First-principles data

With DFT (PBEsol), we obtain for CsNaF2 in P4/mmm (remark: without LO-TO splitting) a highest phonon wavenumber at q = 0 (without LO–TO splitting) of 253 cm^-1. With WC, we obtain for a sheet of Ge2SSe (+1% biaxial strain in its plane) an ionization potential (IP) of 4.56 eV. With DFT (PBEsol), we obtain for BaPbZr2O6 (barium lead zirconium oxide) in No. 25 (-1% equibiaxial strain in (001)) (remark: without LO-TO splitting) a highest phonon wavenumber at q = 0 (without LO–TO splitting) of 737 cm^-1. With DFT (PBEsol), we obtain for BiScO3 (bismuth scandium oxide) in No. 160 (under 5 GPa pressure) a computed Eg (direct) of 3.245 eV. With DFT (PBE), we obtain for Ni4Pt2Si3 in Amm2 (+1% uniaxial strain along [010], other dimensions held) a DOS within ~0.2 eV of EF of 0.249 states/eV per atom, a ΔE vs. the undeformed cell of 1.046 meV atom⁻¹ and a uniaxial stress (+ tensile, − compressive) of 2.786 GPa. With DFT (PBE), we obtain for mohite (SnCu2S3) (+2.4% biaxial (001) strain at constant perpendicular cell length) a computed band gap of 0.00 eV. With MS2, we obtain for the Co-Tl compound CoTl3 in No. 136 a DOS within ~0.4 eV of EF of 0.495 states/eV per atom, an electron spin polarization in an energy window around EF of -12.58 % and a largest atomic spin magnetic moment of 1.407 μ_B. With BLYP, we obtain for WReS4 (tungsten rhenium sulfide) in No. 164 (remark: doubtful) a DOS within ~0.4 eV of EF of 0.448 states/eV per atom. With SevenNet-l3i5 (machine-learned potential), we obtain for CaPbNb2O6 (calcium lead niobium oxide) in No. 38 a volume of 13.6 Å³/atom. Calculations on ordered GaP0.5As0.5 in No. 156 with GFN1-xTB (tight binding) yield an elastic tensor component C44 of 27.77 GPa, a ν_VRH of 0.275, a Vickers hardness (empirical model) of 5.052 GPa, an isotropic aggregate VP of 4.953 km s⁻¹, an isotropic aggregate VS of 2.759 km s⁻¹ and an elastic-constant Debye temperature TD of 320.8 K. With DFT (r2SCAN), we obtain for ordered Hf0.5Zr0.25Ti0.25O2 in No. 111 (-2.4% equibiaxial strain in (001)) a volume of 10.4 Å³/atom. With optB88-vdW, we obtain for HfSSe in No. 156 (uniaxially strained by +4.5% along [0001]) a lowest q = 0 optical phonon frequency ν_opt (minus sign if imaginary) of 107.4 cm^-1.